Computed values

Within transition-state theory on rev-vdW-DF2//r2SCAN+rVV10, (benzene)(1,3-cyclohexadiene)ruthenium adsorbed on a full inhibitor layer of bis(dimethylamino)dimethylsilane (bound by SiMe2(NMe2)2 + H* → SiC4H12N* + C2H7N; 0.7 per nm²) on methylated a-SiO2 slab modeling SiOCH, bearing 2.8 Si-CH3 groups and 1.4 OH groups per nm² (simulation cell cross-section 1.45 nm²) (remark: not checked against measurements; one patch of a glass that a learned potential made; the slab may have a lower form; with estimated vibrations) is found to have a log10 of the molecular desorption rate constant in s⁻¹ at 150 °C of 12.0.